Calculated properties

- the gas-phase oxidative addition Cu(hfac) + HI → CuH(hfac)I, hfac: hexafluoroacetylacetonate: PW6B95-D3(BJ)//ωB97X-D3(BJ) (remark: the same calculation in ωB97M-V missed its lab check on transition metals' reaction enthalpies; a species has a lower, rearranged form; a species is a high-lying triplet, not what would really form) enthalpy change of the reaction at 298 K 110.9 kJ mol⁻¹
- the gas-phase abstraction Rh(C2H4)2(acac) + Br → Rh(CH3C(O)CHC(CH2)O)(C2H4)2 + HBr, acac: acetylacetonate: ωB97M-V//ωB97X-D3(BJ) (remark: this method missed its lab check on transition metals' reaction enthalpies) enthalpy change of the reaction at 298 K 37.6 kJ mol⁻¹, ΔG_rxn (100 °C, 1 bar) 27.7 kJ mol⁻¹, ΔG_rxn (200 °C, 1 bar) 24.5 kJ mol⁻¹, ΔG_rxn (300 °C, 1 bar) 21.1 kJ mol⁻¹, ΔG_rxn (400 °C, 1 bar) 17.7 kJ mol⁻¹
- homogeneous gas reaction in which CrO2Cl2 and SiH2Cl2 swap ligands to yield CrH(O)2Cl and SiHCl3: ωB97M-V//ωB97X-D3(BJ) (remark: not checked against measurements; a species has a lower, rearranged form) enthalpy change of the reaction at 298 K -21.4 kJ mol⁻¹, ΔG_rxn (100 °C, 1 bar) -23.8 kJ mol⁻¹, ΔG_rxn (200 °C, 1 bar) -24.5 kJ mol⁻¹, ΔG_rxn (300 °C, 1 bar) -25.3 kJ mol⁻¹, ΔG_rxn (400 °C, 1 bar) -26.0 kJ mol⁻¹
- vapor-phase protolysis Rh(hfac)(CO)2 + HI -> RhI(CO)2 + Hhfac, Hhfac: hexafluoroacetylacetone (enol), hfac: hexafluoroacetylacetonate: PW6B95-D3(BJ)//ωB97X-D3(BJ) (remark: the same calculation in ωB97M-V missed its lab check on transition metals' reaction enthalpies) enthalpy change of the reaction at 298 K 50.2 kJ mol⁻¹
- protonolysis reaction MoH3Cl(g) + H2(g) → MoH4(g) + HCl(g): CCSD(T)//ωB97X-D3(BJ) (remark: the same calculation in ωB97M-V missed its lab check on transition metals' reaction enthalpies) enthalpy change of the reaction at 298 K 150.1 kJ mol⁻¹
- the gas-phase oxidative addition Rh(hfac)(CO) + H2O → RhH(hfac)(OH)(CO), hfac: hexafluoroacetylacetonate: r2SCAN-D4//ωB97X-D3(BJ) (remark: the same calculation in ωB97M-V missed its lab check on transition metals' reaction enthalpies; a species has a lower, rearranged form) enthalpy change of the reaction at 298 K -58.2 kJ mol⁻¹
- gas-phase abstraction Rh(MeCp)(chd) + NH2 → Rh(cyclo[C(CH2)CHCHCHCH])(chd) + NH3, chd: 1,3-cyclohexadiene: PW6B95-D3(BJ)//ωB97X-D3(BJ) (remark: the same calculation in ωB97M-V missed its lab check on transition metals' reaction enthalpies) enthalpy change of the reaction at 298 K -71.2 kJ mol⁻¹
- homogeneous gas reaction in which GaF3 and In(CH3)3 swap ligands to yield Ga(CH3)F2 and In(CH3)2F: CCSD(T)//ωB97X-D3(BJ) (remark: not checked against measurements) enthalpy change of the reaction at 298 K -57.4 kJ mol⁻¹
- gas-phase insertion pathway from TiCl4 + GeH2 to Ti(GeH2Cl)Cl3: PBE0-D3(BJ)//ωB97X-D3(BJ) (remark: the same calculation in ωB97M-V missed its lab check on transition metals' reaction enthalpies; the bond is only partly broken in the product) enthalpy change of the reaction at 298 K -106.8 kJ mol⁻¹
- protonolysis reaction In(CH3O)2F(g) + CH3OH(g) → In(CH3O)3(g) + HF(g): PBE0-D3(BJ)//ωB97X-D3(BJ) enthalpy change of the reaction at 298 K 36.1 kJ mol⁻¹
- reaction ZnCl2 + (CH3)3CNH2 → Zn((CH3)3CNH)Cl + HCl in the gas phase: r2SCAN-D4//ωB97X-D3(BJ) enthalpy change of the reaction at 298 K 98.6 kJ mol⁻¹
- the gas-phase protolysis MoO2I2 + CH3CH(CH3)OH → MoO2(CH3CH(CH3)O)I + HI: ωB97M-V//ωB97X-D3(BJ) (remark: this method missed its lab check on transition metals' reaction enthalpies) enthalpy change of the reaction at 298 K -8.0 kJ mol⁻¹, ΔG_rxn (100 °C, 1 bar) 2.5 kJ mol⁻¹, ΔG_rxn (200 °C, 1 bar) 5.7 kJ mol⁻¹, ΔG_rxn (300 °C, 1 bar) 9.0 kJ mol⁻¹, ΔG_rxn (400 °C, 1 bar) 12.3 kJ mol⁻¹
- the gas-phase ligand exchange WO2Cl2 + SiH2Cl2 → WH(O)2Cl + SiHCl3: PW6B95-D3(BJ)//ωB97X-D3(BJ) (remark: not checked against measurements) enthalpy change of the reaction at 298 K 36.6 kJ mol⁻¹
- gas-phase abstraction from Nb(CH3)3Cl2 by CH3 to form Nb(CH3)3Cl and CH3Cl: PW6B95-D3(BJ)//ωB97X-D3(BJ) (remark: the same calculation in ωB97M-V missed its lab check on transition metals' reaction enthalpies) enthalpy change of the reaction at 298 K 20.3 kJ mol⁻¹
- the gas-phase reaction Zn(C2H5)2 → Zn(CH3CH) + C2H6: rev-vdW-DF2//PBE0-D3(BJ) (remark: not checked against measurements) reaction enthalpy ΔrH at T = 298 K 237.3 kJ mol⁻¹
- the gas-phase reaction Mo((CH3)3CN)2(N(CH3)2)2 + SiH3OH → Mo((CH3)3CNH)((CH3)3CN)(N(CH3)2)2(OSiH3), second reactant: a molecular model of a lone silanol, in its smallest model; surface modeled: silica: ωB97M-V//ωB97X-D3(BJ) (remark: not checked against measurements) enthalpy change of the reaction at 298 K -51.5 kJ mol⁻¹, ΔG_rxn (100 °C, 1 bar) 27.3 kJ mol⁻¹, ΔG_rxn (200 °C, 1 bar) 47.9 kJ mol⁻¹, ΔG_rxn (300 °C, 1 bar) 68.3 kJ mol⁻¹, ΔG_rxn (400 °C, 1 bar) 88.4 kJ mol⁻¹
- ligand exchange Mo(N(CH3)2)4 + AlH3 → MoH(N(CH3)2)3 + AlH2(N(CH3)2) in the gas phase: PBE0-D3(BJ)//ωB97X-D3(BJ) (remark: not checked against measurements) enthalpy change of the reaction at 298 K -22.3 kJ mol⁻¹
- the gas-phase protolysis WO(OH)2Cl2 + H2O → WO(OH)3Cl + HCl: PBE0-D3(BJ)//ωB97X-D3(BJ) (remark: the same calculation in ωB97M-V missed its lab check on transition metals' reaction enthalpies) enthalpy change of the reaction at 298 K 16.0 kJ mol⁻¹
- homogeneous gas reaction in which GaH2(C2H5) and BH3 swap ligands to yield GaH3 and BH2CH2CH3: r2SCAN-D4//ωB97X-D3(BJ) (remark: not checked against measurements) enthalpy change of the reaction at 298 K -31.5 kJ mol⁻¹
- gas-phase reaction Hf(MeCp)2(CH3)2 + cyclo[OSiH2OSiH2] → Hf(OSiH2OSiH2(cyclo[C(CH3)CHCHCHCH]))(MeCp)(CH3)2, second reactant: a molecular model of a siloxane ring of two Si; surface modeled: silica: r2SCAN-D4//ωB97X-D3(BJ) (remark: not checked against measurements) enthalpy change of the reaction at 298 K -59.3 kJ mol⁻¹
- gas-phase protolytic ligand exchange between Ta(CH3)3Cl2 and CH3C(O)OH forming Ta(CH3C(O)O)(CH3)3Cl and HCl: CCSD(T)//ωB97X-D3(BJ) (remark: the same calculation in ωB97M-V missed its lab check on transition metals' reaction enthalpies) enthalpy change of the reaction at 298 K -2.9 kJ mol⁻¹
- bimolecular gas-phase abstraction step O + Ta(CH3O)5 → Ta(CH3O)4(HCHO) + OH: PBE0-D3(BJ)//ωB97X-D3(BJ) (remark: the same calculation in ωB97M-V missed its lab check on transition metals' reaction enthalpies) enthalpy change of the reaction at 298 K -47.4 kJ mol⁻¹
- homogeneous gas reaction in which RuH2Cl2 and SiH4 swap ligands to yield RuH3Cl and SiH3Cl: PBE0-D3(BJ)//ωB97X-D3(BJ) (remark: not checked against measurements; a species has a lower, rearranged form; a species is a high-lying singlet, not what would really form) enthalpy change of the reaction at 298 K 39.7 kJ mol⁻¹
- protonolysis reaction SnCl2(g) + H2O2(g) → Sn(OOH)Cl(g) + HCl(g): CCSD(T)//ωB97X-D3(BJ) enthalpy change of the reaction at 298 K 41.7 kJ mol⁻¹
- protonolysis reaction Ta(CH3)3(OH)Cl(g) + H2O(g) → Ta(CH3)3(OH)2(g) + HCl(g): r2SCAN-D4//ωB97X-D3(BJ) (remark: the same calculation in ωB97M-V missed its lab check on transition metals' reaction enthalpies) enthalpy change of the reaction at 298 K 17.0 kJ mol⁻¹
- protonolysis reaction Sn(CH3)F3(g) + HF(g) → SnF4(g) + CH4(g): r2SCAN-D4//ωB97X-D3(BJ) enthalpy change of the reaction at 298 K -25.9 kJ mol⁻¹
- homogeneous gas reaction in which Sn(C2H5)(CH3)3 and Zn(C2H5)2 swap ligands to yield Sn(C2H5)2(CH3)2 and Zn(C2H5)(CH3): PBE0-D3(BJ)//ωB97X-D3(BJ) (remark: not checked against measurements) enthalpy change of the reaction at 298 K -8.4 kJ mol⁻¹
- vapor-phase conversion of Rh(CH2CHCH2)(CO) into RhH(CH2CHCH2)(CH3O)(CO) via CH3OH oxidative addition: PBE0-D3(BJ)//ωB97X-D3(BJ) (remark: the same calculation in ωB97M-V missed its lab check on transition metals' reaction enthalpies) enthalpy change of the reaction at 298 K 11.8 kJ mol⁻¹
- vapor-phase conversion of Rh(CH2CHCH2)(CO) into Rh(CH2CHCH2)(SiH2Cl)Cl(CO) via SiH2Cl2 oxidative addition: ωB97M-V//ωB97X-D3(BJ) (remark: this method missed its lab check on transition metals' reaction enthalpies; an atom bridges the metal and another atom in the product) enthalpy change of the reaction at 298 K -104.4 kJ mol⁻¹, ΔG_rxn (100 °C, 1 bar) -38.1 kJ mol⁻¹, ΔG_rxn (200 °C, 1 bar) -19.9 kJ mol⁻¹, ΔG_rxn (300 °C, 1 bar) -1.7 kJ mol⁻¹, ΔG_rxn (400 °C, 1 bar) 16.2 kJ mol⁻¹
- gas-phase silylation Ni(tmeda)Cl2 + SiH4 → Ni(tmeda)(SiH3)Cl + HCl, tmeda: tetramethylethylenediamine: r2SCAN-D4//ωB97X-D3(BJ) (remark: not checked against measurements) enthalpy change of the reaction at 298 K 109.7 kJ mol⁻¹
- the gas-phase silylation Sn(CH3)4 + Si2H6 → Sn(SiH3)(CH3)3 + SiH3CH3: PBE0-D3(BJ)//ωB97X-D3(BJ) (remark: not checked against measurements) enthalpy change of the reaction at 298 K -37.1 kJ mol⁻¹
- protonolysis reaction TaH3(CH3O)2(g) + H2(g) → TaH4(CH3O)(g) + CH3OH(g): PBE0-D3(BJ)//ωB97X-D3(BJ) (remark: the same calculation in ωB97M-V missed its lab check on transition metals' reaction enthalpies) enthalpy change of the reaction at 298 K 194.9 kJ mol⁻¹